Calculated properties

[DFT-r2SCAN] ordered Hf0.2Zr0.8Zn (P4/mmm): density of states within about 0.2 eV of the Fermi level = 0.224 states/eV per atom
[DFT-HSE06] Sn2Pb3MgTe6 (P-1), neutral missing tellurium atom (next to 3 Pb and 3 Sn), 36 atoms per supercell: computed widest gap near the Fermi level = 0.517 eV, computed gap between filled and empty levels = 0.517 eV
[DFT-r2SCAN] MoV2CrO6 (R3), aluminum on the molybdenum site, 1 in every 4 substituted (remark: not the ground state; doubtful): net spin moment of the cell = 19 μB, largest spin moment on one atom = 2.466 μB
[DFT-r2SCAN] Ba3In5 (P63/mmc), neutral Ba vacancy (14-fold site), 32-atom cell: mean outward shift of the defect site's first shell of neighbours = -0.085 Å, largest shift of a host atom = 0.509 Å
[MS2] Si2GeC2 (Cm) (remark: doubtful: it includes the strain energy of another functional's geometry): energy of mixing from Ge3C2 and Si3C2 in the Imm2 structure = -26.52 meV/atom
[HISS] HfAs (Cmcm): density of states within about 0.4 eV of the Fermi level = 0.311 states/eV per atom
[DFT-r2SCAN] AlCuPt2 (P4/mmm), silver on the copper site, 1 in every 8 substituted: density of states within about 0.4 eV of the Fermi level = 0.208 states/eV per atom
[DFT-HSE06] In3Co2Zr3 (P31m), neutral missing indium atom, 24-atom supercell, elemental reference states (remark: doubtful: it includes the strain energy of another functional's geometry): defect formation energy = 2.56 eV
[HSEsol] hexagonal close-packed Ti, substitutional gallium atom, with 2.08% gallium: density of states within about 0.4 eV of the Fermi level = 0.659 states/eV per atom
[DFT-r2SCAN] ZrCo2Si2 (I4/mmm), manganese on the silicon site, 1 in every 10 substituted: lattice constant a = 3.739 Å, lattice constant c = 9.604 Å, mean distance from the doped site to its 5 nearest neighbours = 2.300 Å, change in volume per atom = 1.105 %
[DFT-PBEsol] GaInS3 (Cc) (remark: doubtful): hole mass (harmonic mean over directions) = 0.669 m_e
[DFT-PBEsol] RhLaBN(001) slab (P4/nmm), 7.5 Å thin film: work function = 2.03 eV